First-principles data

compound; space group; system; functional; remark; γ_surf [J/m²]
Zr2V2C3 (31-1) surface; C2/m; -; r²SCAN; -; 2.03
Nb3AuZn (201) surface; P213; -; r²SCAN; -; 2.11
MgIrO4; P21/c; (10-1) surface; r²SCAN; -; 1.33
Mg2Pd3In (10-11) surface; R-3m; -; r²SCAN; -; 0.98
NbSn (10-11) surface; P63/mmc; -; r²SCAN; perhaps lowered by a distortion; 0.27
Ti5Sn2C3 (01-18) surface; R-3m; -; r²SCAN; -; 1.86
Ti6N (10-10) surface; P-31m; -; r²SCAN; -; 1.98
Cd11In (110) surface; I41/amd; -; r²SCAN; -; 0.51
CaBiTaO5; P21; (100) surface; r²SCAN; -; 0.84
CaPr2 (105) surface; I4/mmm; -; r²SCAN; -; 0.76
PtSi3P2 (10-1) surface; P1; -; r²SCAN; may be polar; 1.43
Ba3As2P (11-20) surface; P-62m; -; r2SCAN+rVV10; -; 0.68
AgHg2AlTe4 (101) surface; I-42m; -; r²SCAN; perhaps lowered by a distortion; 0.22
Yb3Sn5 (112) surface; Cmcm; -; r²SCAN; -; 0.68
BaInAs (210) surface; P4/nmm; -; r2SCAN+rVV10; -; 0.51
hafnium digermanide (HfGe2); Cmcm; (010)-oriented surface; r²SCAN; -; 1.30